First-principles data

With PBEsol, we obtain for NiCo4Mn (#10) (at the lattice parameters of MnCo4Pd) a density of electronic states g(E) within roughly 0.2 eV on either side of the Fermi level of 0.997 states/eV per atom, a degree of spin polarisation around E_F of -48.40 % and a largest local magnetic moment (spin contribution) of 3.100 Bohr magnetons.